A15 V3Sb (Pm-3n) was studied in DFT (PBEsol), where its near-Fermi-level density of states (DOS, window half-width ≈ 0.4 eV) equals 0.852 states/eV per atom. A Ta atom occupying a Sc lattice site (Ta$_\text{Sc}$) (14-fold site) in Sc-Co-Cu compound Sc$_{3}$CoCu$_{2}$ (P4/mmm, #123) (1 out of 12) was studied in r2SCAN meta-GGA, where its near-Fermi-level density of states (DOS, window half-width ≈ 0.4 eV) equals 0.616 states/eV per atom, its spin polarization P close to the Fermi level equals 8.77 %, its net spin magnetisation per cell equals 2.804 Bohr magnetons and its largest local spin magnetic moment μ$_{spin}$ equals 1.227 Bohr magnetons. A Bi atom occupying a Ge lattice site (Bi$_\text{Ge}$) (next to 2 Ge and 2 Sn) in ordered Sn$_{0.5}$Ge$_{0.5}$ (Cm, #8) (1 out of 18) was studied in r2SCAN meta-GGA, where its near-Fermi-level density of states (DOS, window half-width ≈ 0.4 eV) equals 0.126 states/eV per atom. A neutral P-on-S antisite (P$_\text{S}$) in Y$_{8}$As$_{3}$PS$_{3}$ (R$\bar{3}$m, #166) (30-atom supercell) was studied in MVS, where its near-Fermi-level density of states (DOS, window half-width ≈ 0.4 eV) equals 0.335 states/eV per atom. Pb substituting for Sb in BaSbAs2 (C2/m) (1 in 8) was studied in DFT (PBEsol), where its near-Fermi-level density of states (DOS, window half-width ≈ 0.4 eV) equals 0.176 states/eV per atom. Within HSE06 hybrid DFT, an Ir atom occupying a Hf lattice site (Ir$_\text{Hf}$) (10-fold site) in hafnium telluride Hf$_{3}$Te$_{2}$ (I4/mmm, #139) (1 out of 15) is found to have a near-Fermi-level density of states (DOS, window half-width ≈ 0.4 eV) of 0.371 states/eV per atom. the Mo-Pt-In compound MoPt$_{9}$In$_{2}$ (P4/mmm, #123) was studied in optB86b-vdW, where its near-Fermi-level density of states (DOS, window half-width ≈ 0.4 eV) equals 0.633 states/eV per atom. 2H-TaS2 (P63/mmc) was studied in DFT-LDA, where its near-Fermi-level density of states (DOS, window half-width ≈ 0.4 eV) equals 0.647 states/eV per atom. Within HSE06 hybrid DFT, a neutral Ti-on-Bi antisite (Ti$_\text{Bi}$) in Ti$_{4}$GeC$_{2}$Bi (P$\bar{6}$m2, #187) (32-atom supercell) is found to have a near-Fermi-level density of states (DOS, window half-width ≈ 0.4 eV) of 0.430 states/eV per atom. Within HSE06 hybrid DFT, a neutral Zr vacancy in Y5Zr3N8 (R-3m) (32-atom cell) is found to have a near-Fermi-level density of states (DOS, window half-width ≈ 0.4 eV) of 0.107 states/eV per atom. the Sc-Cd compound Sc$_{2}$Cd (Fmmm, #69) was studied in DFT-LDA, where its near-Fermi-level density of states (DOS, window half-width ≈ 0.4 eV) equals 1.351 states/eV per atom. Within r2SCAN meta-GGA, Mo$_{10}$B$_{5}$C (F222, #22) (distant dopant pair) is found to have a near-Fermi-level density of states (DOS, window half-width ≈ 0.4 eV) of 0.521 states/eV per atom. Within r²SCAN+SOC, a Ta atom occupying an Al lattice site (Ta$_\text{Al}$) in purple gold (AuAl$_{2}$) (1 out of 32) (remark: doubtful) is found to have a near-Fermi-level density of states (DOS, window half-width ≈ 0.4 eV) of 0.301 states/eV per atom. the Ag-Au-Al compound Ag$_{5}$Au$_{3}$Al$_{6}$ (Amm2, #38) was studied in DFT (PBEsol), where its near-Fermi-level density of states (DOS, window half-width ≈ 0.4 eV) equals 0.228 states/eV per atom. Neutral C at an interstitial site (C$_\text{i}$) in Zr-Pd compound ZrPd$_{2}$ (I4/mmm, #139) (27-atom supercell) was studied in v2-sregTM, where its near-Fermi-level density of states (DOS, window half-width ≈ 0.4 eV) equals 0.504 states/eV per atom. Ni31Si12 (P321) was studied in MVS, where its near-Fermi-level density of states (DOS, window half-width ≈ 0.4 eV) equals 0.666 states/eV per atom.